Al2 Cu1 Ru1 (P4/mmm, No. 123) by DFT-PBEsol → formation enthalpy -0.5 eV atom⁻¹
C1 Si3 (R3, No. 146) by DFT-PBEsol (remark: doubtful: it includes the strain energy of another functional's geometry) → formation enthalpy 0.2 eV atom⁻¹
VPt2Te6 (C2/m) by PBE+D3(BJ) → formation enthalpy -0.3 eV atom⁻¹
Ag1 Tl1 (P4/mmm, No. 123) by DFT (LDA) → formation enthalpy 0.2 eV atom⁻¹
Al1 B5 N5 P1 (Cm, No. 8) by PBE+D3(BJ) → formation enthalpy -0.9 eV atom⁻¹
ordered Cd₀.₅Zn₀.₅Sc₂O₄ (F-43m, No. 216) by optB88-vdW → formation enthalpy -3.3 eV atom⁻¹
Ag1 Bi1 Cl2 S1 (Cmcm, No. 63) by DFT (LDA) (remark: doubtful: it includes the strain energy of another functional's geometry) → formation enthalpy -0.7 eV atom⁻¹
TiSiC2 (P3m1) by DFT-PBE → formation enthalpy -0.2 eV atom⁻¹
Au1 Bi1 Se1 Te1 (R3m, No. 160) by DFT-PBEsol → formation enthalpy -0.1 eV atom⁻¹
Bi1 Co2 Ti1 (Fm-3m, No. 225) by PET-OMat-S (machine-learned potential) → formation enthalpy 0.1 eV atom⁻¹
CaCr4Zn8 (I4/mmm) by DFT-PBE → formation enthalpy 0.1 eV atom⁻¹
ZrTiN2 (P4/mmm) by DFT (LDA) → formation enthalpy -2.1 eV atom⁻¹
Ag1 Sb1 Se2 (R-3m, No. 166) by DFT-PBEsol → formation enthalpy -0.2 eV atom⁻¹; vs expt.: Ag1 Sb1 Se2 (Fm-3m): formation enthalpy = -91 kJ/mol, or -0.236 eV/atom (298 K, EMF)
ordered PbZr₀.₅Ti₀.₅O₃ (Pmm2, No. 25) by DFT-PBE → formation enthalpy -2.4 eV atom⁻¹
Hf2 O8 Si1 Zr1 (I-42m, No. 121) by DFT-PBEsol → formation enthalpy -3.4 eV atom⁻¹
B2 C1 S1 (P3m1, No. 156) by DFT-PBE (remark: doubtful: it includes the strain energy of another functional's geometry) → formation enthalpy 0.0 eV atom⁻¹
In1 O3 Sc1 (R32, No. 155) by DFT (LDA) (remark: doubtful: it includes the strain energy of another functional's geometry) → formation enthalpy -2.9 eV atom⁻¹
Ni1 Pd1 Si1 (F-43m, No. 216) by WC (remark: doubtful: it includes the strain energy of another functional's geometry) → formation enthalpy -0.2 eV atom⁻¹
ordered PbS₀.₅Se₀.₂₅Te₀.₂₅ (Pm, No. 6) by rev-vdW-DF2 → formation enthalpy -0.5 eV atom⁻¹
Co1 Cr1 Ta1 (Amm2, No. 38) by DFT-PBE → formation enthalpy -0.2 eV atom⁻¹
AuAlSSe (Pmm2) by DFT (LDA) (remark: doubtful: it includes the strain energy of another functional's geometry) → formation enthalpy -0.4 eV atom⁻¹
ordered Mg₀.₅Cd₀.₅Se (P3m1, No. 156), P3m1 chemical order, 12% hetero-pairs by PET-OMat-S (machine-learned potential) → formation enthalpy -0.9 eV atom⁻¹
Fe1 Ni1 (Imma, No. 74) by DFT-PBEsol → formation enthalpy 0.0 eV atom⁻¹
ordered In₀.₂Ga₀.₄Al₀.₄Sb (R3m, No. 160) by PET-OMat-S (machine-learned potential) → formation enthalpy -0.1 eV atom⁻¹